We ran PBEsol ΔSCF on r²SCAN+rVV10 geometries on a surface Ir atom (bonded to 9 Ir, and to Se of the adsorbate; 0.1 Å above the adsorbate-free surface's top heavy atom) beside intact adsorbed H2Se on adsorbate-free Ir (111) facet (coverage 0.98 per nm²) (remark: its lab check passed, but had no case like this; at best metastable, as a reacted form is lower) and found that its core-level Ir 4f7/2 binding energy (from the Fermi level, calibrated to one measured line) is 60.64 eV and its core-level Ir 4f7/2 binding-energy shift (relative to the substrate's own line) is -0.17 eV.